{"formula": "4H-SiC(0001̄) covered by adsorbed hydrogen", "case": "reaction SiH4(g) + H* → SiH3* + H2(g) (exchange with a surface group; the molecule's Si atom gives one of its own H atoms to the leaving group, and takes the surface's) at a surface C atom, 0.98 nm² supercell", "xc": "r²SCAN+rVV10", "remark": "its k-points omit Γ, so the gap may be too wide", "highest occupied level of the slab (before the step, relative to vacuum) [eV]": -4.18, "lowest unoccupied level of the slab (before the step, relative to vacuum) [eV]": -0.94, "highest occupied level of the slab (after the step, with any gaseous product gone, relative to vacuum) [eV]": -4.56, "lowest unoccupied level of the slab (after the step, with any gaseous product gone, relative to vacuum) [eV]": -1.32}
{"formula": "transition state of the gas-phase reaction MoOF4 + SiH(OSiH3)3 → MoO(Si(OSiH3)3)F3 + HF", "case": "singlet path; second reactant: a molecular model of a hydride; surface modeled: silica", "xc": "ωB97X-D3(BJ)", "remark": "another of the model's groups binds in the highest saddle, which may lie too low", "H-F distance (forming bond) [Å]": 1.21, "H-F Mayer bond order (forming bond)": 0.38}
{"formula": "decomposition of surface-bound CC(O)CO to surface-bound CC(C)O and oxygen adatom on Mo(111)", "xc": "rev-vdW-DF2", "remark": "this method missed its lab check", "activation barrier from the adsorbed reactant [eV]": 0.81}
{"formula": "reaction TiF₂Cl(g) + e⁻ → TiFCl⁺(g) + F⁻(g) + e⁻", "xc": "PBE0-D3(BJ)//ωB97X-D3(BJ)", "remark": "not checked against measurements; an electronic state is unsure", "thermochemical threshold energy at 0 K [eV]": 10.85}
{"formula": "gas-phase dissociative ionization e⁻ + SeH(OiPr) → SeH⁺ + OiPr + 2 e⁻", "xc": "B2GP-PLYP-D3(BJ)//ωB97X-D3(BJ)", "remark": "not checked against measurements", "thermochemical threshold energy at 0 K [eV]": 11.93}
{"formula": "(303̄1) TB in WC-type MoP", "xc": "PBEsol", "remark": "not checked against measurements", "grain boundary energy [J/m²]": 1.492}
{"formula": "amorphous In-Ga-Zn oxide (In:Ga:Zn = 3:1:2)", "case": "O atom (neighbours Zn at 1.98 Å (which has 4 O), Zn at 1.99 Å (4 O), In at 2.12 Å (5 O), In at 2.20 Å (4 O); 2.84 Å from the defect) at an O vacancy (charge +1; the missing O was bonded to 4 In; nearest metals In at 1.9 Å, In at 2.2 Å, In at 2.3 Å, In at 2.4 Å and Ga at 3.4 Å)", "xc": "HSE06 on r²SCAN geometries", "remark": "a learned potential made the glass; it may ionize in a larger cell", "net s spin on the atom (in its PAW sphere) [electrons]": 0.011, "net p spin on the atom (in its PAW sphere) [electrons]": 0.086}
{"formula": "MgO", "sg": "Fm-3m", "case": "interstitial P", "xc": "r2SCAN", "remark": "this charge state isn't settled", "distance from the P atom to its nearest neighbour, O (charge +5) [Å]": 1.53, "distance from the P atom to its nearest neighbour, O (charge +3) [Å]": 1.62, "distance from the P atom to its nearest neighbour, O (charge 0) [Å]": 1.56, "distance from the P atom to its nearest neighbour, O (charge -1) [Å]": 1.63}
{"formula": "gas-phase dissociative electron attachment e⁻ + Si(iBu)F2 → Si(iBu)F⁻ + F", "xc": "ωB97M-V//ωB97X-D3(BJ)", "remark": "not checked against measurements", "thermochemical threshold energy at 0 K [eV]": 4.67}
{"formula": "fluorine-terminated bixbyite-type Y₂O₃(111) with a F surface density of 3.1 nm⁻²", "case": "reaction Y* + 3 F* + 2 Hacac(g) → Y vacancy + YF(acac)2(g) + 2 HF(g) at a top Y atom (originally bonded to 3 O and 3 F), 1.94 nm² surface cell", "xc": "RPBE//r²SCAN+rVV10", "remark": "r2SCAN+rVV10 missed its lab check on which materials etch", "overall reaction energy per atom removed [eV]": 5.35}
{"formula": "Ga atom inserted into amorphous AlN", "case": "Fermi energy at midgap", "xc": "r²SCAN+rVV10 on r²SCAN geometries", "remark": "not checked against measurements; a learned potential made the glass", "most stable charge state [e]": 1}
{"formula": "Si adatom on fcc Cu(100), one per surface cell", "case": "A = 102 Å² per surface cell", "xc": "r2SCAN", "mean Cu-Si bond length between added atoms and the substrate [Å]": 2.29}
{"formula": "CuAu-I ordered InGaAs₂", "sg": "P4̄m2", "case": "In-site vacancy adjacent to the H interstitial, atomically ordered alloy, global-minimum geometry for each charge state q", "xc": "HSE06", "remark": "not checked against measurements", "change in formation energy at a hydrostatic volume change of -1.5% (charge 0) [meV]": -145, "change in formation energy at a hydrostatic volume change of +1.5% (charge 0) [meV]": 122, "change in formation energy at -2% biaxial strain in the (001) plane (charge 0) [meV]": -523, "change in formation energy at -1% strain under uniaxial stress along [100] of the tetragonal cell in the most favourable orientation (charge 0) [meV]": -212, "change in formation energy at +1% strain under uniaxial stress along [100] of the tetragonal cell in the most favourable orientation (charge 0) [meV]": 19}
{"formula": "beta-silicon nitride", "case": "As at the Si position, overall spin moment 0 μB when the defect charge is +1, 1 μB when it is 0", "xc": "HSE06", "remark": "one charge is never the lowest (negative U); such energies were too low in their lab check", "vertical emission energy if radiative (electron capture at charge +1) [eV]": 0.72, "vertical photoionization energy (electron release from charge 0) [eV]": 3.70, "vertical emission energy if radiative (hole capture at charge 0) [eV]": 2.06, "vertical photoionization energy (hole release from charge +1) [eV]": 5.05}
{"formula": "bare beta-Ga₂O₃(010)", "case": "ligand transfer O* + Hhfac → O-H* + hfac*, which hands hfac to a top Ga atom (originally bonded to 3 O), 1.37 nm² surface cell", "xc": "r²SCAN+rVV10", "remark": "the surface is metastable, as it has a lower form", "zero-point correction to the reaction energy (from the separated reactants to the product) [eV]": 0.03}
{"formula": "gas-phase reaction Ba(guan)2 → Ba(guan) + guan", "case": "guan: N,N'-diisopropyl-2-dimethylamidoguanidinato", "xc": "PBE0-D3(BJ)", "shortest Ba-N distance to the leaving ligand in the reactant [Å]": 2.608, "longest Ba-N distance to the leaving ligand in the reactant [Å]": 2.665, "total Wiberg-Mayer bond order to the leaving ligand": 0.35, "Bader charge on the leaving ligand in the reactant [e]": -0.79, "electronic dissociation energy to unrelaxed fragments [kJ/mol]": 438}